Simulation summary

Sm-doped, O-deficient tetragonal Hf0.5Zr0.5O2 (P42/nmc) with Sm on 12.5% of cation sites and compensating vacancies on 3.12% of O sites, stress-free, one quasi-random Hf14Zr14Sm4O62 cell by r²SCAN (remark: not checked against measurements; the tetragonal cell is distorted, and is tetragonal only on average; nearer to cubic than to tetragonal) -> minimum pseudocubic lattice parameter 5.144 Å, middle pseudocubic lattice parameter 5.161 Å, pseudocubic long-axis length 5.163 Å
monoclinic (P21/c) Hf0.5Zr0.5O2, clamped to the polar phase's (001) plane at +1% biaxial strain, in its own lowest orientation, one quasi-random Hf16Zr16O64 cell by r²SCAN (remark: not checked against measurements) -> minimum pseudocubic lattice parameter 5.101 Å, middle pseudocubic lattice parameter 5.255 Å, pseudocubic long-axis length 5.319 Å
tetragonal (P42/nmc) Hf0.5Zr0.5O2 with In on 12.5% of the cation sites and compensating vacancies on 3.12% of the O sites, stress-free, one quasi-random Hf14Zr14In4O62 cell by HSE06 (remark: not checked against measurements; the tetragonal cell is distorted, and is tetragonal only on average) -> minimum pseudocubic lattice parameter 5.091 Å, middle pseudocubic lattice parameter 5.116 Å, pseudocubic long-axis length 5.181 Å
monoclinic (P21/c) Hf0.5Zr0.5O2 with Dy on 12.5% of the cation sites and compensating vacancies on 3.12% of the O sites, stress-free, one quasi-random Hf14Zr14Dy4O62 cell by r²SCAN (remark: not checked against measurements) -> minimum pseudocubic lattice parameter 5.180 Å, middle pseudocubic lattice parameter 5.228 Å, pseudocubic long-axis length 5.338 Å
antipolar orthorhombic (Pbca) Hf0.5Zr0.5O2 doped with 3.12 cat.% Mn, charge-compensated by oxygen vacancies on 1.56% of the O sites, stress-free, one quasi-random Zr16Hf15MnO63 cell by PBEsol (remark: not checked against measurements) -> minimum pseudocubic lattice parameter 5.005 Å, middle pseudocubic lattice parameter 5.072 Å, pseudocubic long-axis length 5.230 Å
monoclinic (P21/c) Hf0.5Zr0.5O2 with Sc on 12.5% of the cation sites and compensating vacancies on 3.12% of the O sites, stress-free, one quasi-random Hf14Zr14Sc4O62 cell by LDA (remark: not checked against measurements) -> minimum pseudocubic lattice parameter 5.084 Å, middle pseudocubic lattice parameter 5.137 Å, pseudocubic long-axis length 5.226 Å
Hf0.25Zr0.75O2:Ge (6.25 cat%) in the monoclinic P21/c phase, stress-free, one quasi-random Zr23Hf7Ge2O64 cell by LDA (remark: not checked against measurements) -> minimum pseudocubic lattice parameter 5.065 Å, middle pseudocubic lattice parameter 5.120 Å, pseudocubic long-axis length 5.265 Å
P21/c monoclinic phase of ZrO2 with Mn dopants at 6.25% of cation sites and charge-neutralizing O vacancies at 3.12% of sites, stress-free, one quasi-random Zr30Mn2O62 cell by PBEsol (remark: not checked against measurements) -> minimum pseudocubic lattice parameter 5.137 Å, middle pseudocubic lattice parameter 5.198 Å, pseudocubic long-axis length 5.298 Å
antipolar orthorhombic (Pbca) Hf0.5Zr0.5O2 doped with 12.5 cat.% Y, charge-compensated by oxygen vacancies on 3.12% of the O sites, stress-free, one quasi-random Hf14Zr14Y4O62 cell by PBEsol -> minimum pseudocubic lattice parameter 5.056 Å, middle pseudocubic lattice parameter 5.118 Å, pseudocubic long-axis length 5.248 Å
HfO2 in the antipolar Pbca structure with a cation-site Si doping level of 6.25%, clamped to the polar phase's (001) plane at -1% biaxial strain, in its own lowest orientation, one quasi-random Hf30Si2O64 cell by r²SCAN (remark: not checked against measurements) -> minimum pseudocubic lattice parameter 4.947 Å, middle pseudocubic lattice parameter 5.055 Å, pseudocubic long-axis length 5.245 Å
P21/c HfO2 with 6.25% of the cations replaced by Lu and 6.25% by Nb, stress-free, one quasi-random Hf28Lu2Nb2O64 cell by LDA (remark: not checked against measurements) -> minimum pseudocubic lattice parameter 5.050 Å, middle pseudocubic lattice parameter 5.146 Å, pseudocubic long-axis length 5.214 Å
antipolar orthorhombic (Pbca) ZrO2 doped with 6.25 cat.% Fe, charge-compensated by oxygen vacancies on 1.56% of the O sites, stress-free, one quasi-random Zr30Fe2O63 cell by LDA (remark: not checked against measurements) -> minimum pseudocubic lattice parameter 4.980 Å, middle pseudocubic lattice parameter 5.032 Å, pseudocubic long-axis length 5.190 Å
Gd-doped, O-deficient tetragonal ZrO2 (P42/nmc) with Gd on 12.5% of cation sites and compensating vacancies on 3.12% of O sites, clamped to the polar phase's (111) plane at +2% biaxial strain, in its own lowest orientation, one quasi-random Zr28Gd4O62 cell by LDA (remark: not checked against measurements; the tetragonal cell is distorted, and is tetragonal only on average) -> minimum pseudocubic lattice parameter 5.129 Å, middle pseudocubic lattice parameter 5.137 Å, pseudocubic long-axis length 5.153 Å
tetragonal (P42/nmc) Hf0.5Zr0.5O2 with Gd on 6.25% of the cation sites and compensating vacancies on 1.56% of the O sites, clamped to the polar phase's (001) plane at -1% biaxial strain, in its own lowest orientation, one quasi-random Hf15Zr15Gd2O63 cell by r²SCAN (remark: not checked against measurements; the tetragonal cell is distorted, and is tetragonal only on average) -> minimum pseudocubic lattice parameter 5.020 Å, middle pseudocubic lattice parameter 5.219 Å, pseudocubic long-axis length 5.231 Å
La-substituted polar orthorhombic Hf0.5Zr0.5O2 with La on 6.25% of cation sites and 1.56% of the O sites vacant to compensate it, clamped to the polar phase's (001) plane at +1% biaxial strain, in its own lowest orientation, one quasi-random Hf15Zr15La2O63 cell by r²SCAN (remark: not checked against measurements) -> minimum pseudocubic lattice parameter 5.059 Å, middle pseudocubic lattice parameter 5.128 Å, pseudocubic long-axis length 5.351 Å
antipolar orthorhombic (Pbca) Hf0.5Zr0.5O2 doped with 6.25 cat.% Y, charge-compensated by oxygen vacancies on 1.56% of the O sites, clamped to the polar phase's (001) plane at -1% biaxial strain, in its own lowest orientation, one quasi-random Hf15Zr15Y2O63 cell by r²SCAN (remark: not checked against measurements) -> minimum pseudocubic lattice parameter 5.016 Å, middle pseudocubic lattice parameter 5.131 Å, pseudocubic long-axis length 5.225 Å
La,Y-codoped t-ZrO2 (P42/nmc) with 3.12% La and 3.12% Y on the cation sublattice and 1.56% of O sites vacant for charge compensation, stress-free, one quasi-random Zr30LaYO63 cell by PBEsol (remark: not checked against measurements) -> minimum pseudocubic lattice parameter 5.095 Å, middle pseudocubic lattice parameter 5.098 Å, pseudocubic long-axis length 5.183 Å
antipolar orthorhombic (Pbca) Hf0.25Zr0.75O2 with Ce on 3.12% of the cation sites, stress-free, one quasi-random Zr24Hf7CeO64 cell by PBEsol -> minimum pseudocubic lattice parameter 5.030 Å, middle pseudocubic lattice parameter 5.078 Å, pseudocubic long-axis length 5.250 Å
monoclinic Hf0.5Zr0.5O2 (P21/c) missing 3.12% of its O atoms, with the resulting vacancies uncompensated, stress-free, one quasi-random Hf16Zr16O62 cell by PBEsol (remark: not checked against measurements) -> minimum pseudocubic lattice parameter 5.102 Å, middle pseudocubic lattice parameter 5.200 Å, pseudocubic long-axis length 5.258 Å
Ga-doped, O-deficient tetragonal Hf0.5Zr0.5O2 (P42/nmc) with Ga on 12.5% of cation sites and compensating vacancies on 3.12% of O sites, clamped to the polar phase's (111) plane at +2% biaxial strain, in its own lowest orientation, one quasi-random Hf14Zr14Ga4O62 cell by r2SCAN+rVV10 (remark: not checked against measurements; the tetragonal cell is distorted, and is tetragonal only on average) -> minimum pseudocubic lattice parameter 5.083 Å, middle pseudocubic lattice parameter 5.089 Å, pseudocubic long-axis length 5.223 Å
antipolar orthorhombic (Pbca) HfO2 doped with 9.38 cat.% Ni, charge-compensated by oxygen vacancies on 4.69% of the O sites, stress-free, one quasi-random Hf29Ni3O61 cell by PBEsol (remark: not checked against measurements; a structure wasn't relaxed in its final electronic state; an electronic state is unsure) -> minimum pseudocubic lattice parameter 4.995 Å, middle pseudocubic lattice parameter 5.064 Å, pseudocubic long-axis length 5.169 Å
monoclinic P21/c phase of ZrO2 with 12.5% of its cations replaced by Ce plane by plane in adjacent cation planes normal to a of the polar phase, stress-free, Zr28Ce4O64 cell by LDA -> minimum pseudocubic lattice parameter 5.142 Å, middle pseudocubic lattice parameter 5.216 Å, pseudocubic long-axis length 5.269 Å
monoclinic P21/c HfO2, clamped to the polar phase's (011) plane at +3% biaxial strain, in its own lowest orientation by r²SCAN (remark: not checked against measurements) -> minimum pseudocubic lattice parameter 4.903 Å, middle pseudocubic lattice parameter 5.057 Å, pseudocubic long-axis length 5.404 Å
6.25 cat.% Y-doped monoclinic (P21/c) HfO2 with charge-compensating vacancies on 1.56% of the oxygen sites and the dopants filling consecutive cation planes perpendicular to the c axis of the polar phase, stress-free, Hf30Y2O63 cell by r2SCAN+rVV10 (remark: not checked against measurements) -> minimum pseudocubic lattice parameter 5.122 Å, middle pseudocubic lattice parameter 5.191 Å, pseudocubic long-axis length 5.287 Å